We ran DFT-r2SCAN on TiRuF6 in R-3 and found that its magnetic moment is 0.00 μB/atom. We ran DFT-PBE on Be3CN2O2 in P-4m2, No. 115 and found that its magnetic moment is 0.00 μB/atom. When CrMg2O6Re in R3, No. 146 is calculated with r2SCAN+rVV10, the magnetic moment is 0.00 μB/atom. We ran DFT-r2SCAN on HfIr6Sc in P4/mmm, No. 123 and found that its magnetic moment is 0.00 μB/atom. We ran DFT-r2SCAN on CrF6Mo in R-3, No. 148 and found that its magnetic moment is 0.00 μB/atom. When InLa2MnO6 in P21/c, No. 14 is calculated with r2SCAN+U+rVV10 (remark: the magnetic order is undecided), the magnetic moment is 0.40 μB/atom. We ran DFT-r2SCAN on GeHfO6Sr2 in Fm-3m, No. 225 and found that its magnetic moment is 0.00 μB/atom. We ran r2SCAN+rVV10 on Te6Th2Tl in Immm, No. 71 and found that its magnetic moment is 0.00 μB/atom. We ran DFT-PBE on F3Na in R-3m, No. 166 and found that its magnetic moment is 0.00 μB/atom. We ran r2SCAN+U on Fe3O5 in P-1, No. 2 and found that its magnetic moment is 0.50 μB/atom. We ran DFT-PBE on AlB4Li in P6/mmm, No. 191 and found that its magnetic moment is 0.00 μB/atom. When Ge2LiMn5 in I-42d, No. 122 is calculated with DFT-PBE, the magnetic moment is 0.25 μB/atom. We ran DFT-HSE06 on CuLi2N in C2/m, No. 12 and found that its magnetic moment is 0.00 μB/atom. We ran DFT-PBE on Ca2MgO6Te in P21/c, No. 14 and found that its magnetic moment is 0.00 μB/atom. When AsBr3O in Pnma, No. 62 is calculated with r2SCAN+D4, the magnetic moment is 0.00 μB/atom. When HfReW in Cmcm, No. 63 is calculated with DFT-r2SCAN, the magnetic moment is 0.00 μB/atom.